Calculated properties

Formula & Space group & Functional & States at Fermi level with spin-orbit coupling [per eV per atom] \\
\hline
trigonal Ir2In3 & No. 164 & r2SCAN meta-GGA & 0.63 \\